First-principles data

When MoHf3B4 [Pm, #6] is calculated with DFT (r2SCAN), the molybdenum electric field gradient (V_zz) is 2.31 ×10²¹ V/m², the Mo quadrupolar asymmetry parameter η_Q is 0.70, the Mo quadrupolar coupling magnitude is 1.23 MHz and the position of the highest-frequency peak in the molybdenum NQR spectrum is 0.342 MHz.